Computed values

Formula & Space group & Theory & Remark & Result \\
\hline
Bi2SbAsSe3Te3 & Pm & HSEsol & doubtful: it includes the strain energy of another functional's geometry & excess enthalpy over a mechanical mixture of Pm Bi$_2$Sb$_2$Se$_3$Te$_3$ and Pm Bi$_2$As$_2$Se$_3$Te$_3$ -8.161 meV/atom \\
Ba$_4$Cl$_5$F$_3$ & #6 & PBEsol & - & compression modulus 38 GPa \\